Computed values

Formula, System, Theory, Remark, Polar displacement of the cations relative to the anions in the film's middle (in-plane magnitude) [Å], Polar displacement of the cations relative to the anions in the film's middle (out-of-plane magnitude) [Å]
freestanding (010)-oriented antipolar Pbca Hf0.5Zr0.5O2 thin film with a thickness of 6 cation layers, "Miller indices referred to a 10.0 × 5.2 × 5.1 Å cell, alternating Hf and Zr planes, under +3% biaxial strain, clean surfaces", r2SCAN+rVV10, not checked against measurements; it may have no barrier to the lower form; only metastable, 0.062, 0.006